Simulation summary

We ran GGA-PBEsol on orthorhombic MgO4PtTi (Imma) and found that its volume is 11.9 Å³/atom.
When tetragonal BaCaOSe (P4/mmm) (under 4.5 GPa pressure) is calculated with HSE06@PBE, the computed direct gap E_g,dir is 3.096 eV.